Formula & Functional & Remark & n-type SBH [eV] & p-type SBH [eV] \\
\hline
Pm-3m LaCd(110) on P-31m CdAs2O6(10-11) & r2SCAN+rVV10 with HSE06 band edges & this method failed a lab check: a barrier's change between two metals on one substrate & 0.12 & 4.10 \\